Computed values

| Formula | Symmetry | System | Functional | Molecular H2 adsorption energy (DFT, r2SCAN) [eV] |
|---|---|---|---|---|
| CdNiSi2O6 | C2/c | (010) surface | r²SCAN | -0.11 |
| (21-31)-oriented Sc3CrO6 surface | R-3 | - | r²SCAN | -0.16 |
| MoGaAl | I41md | (001) surface | r²SCAN | -0.67 |
| (001)-oriented NiCu16ZnGe6 surface | Pm | - | r²SCAN | -0.33 |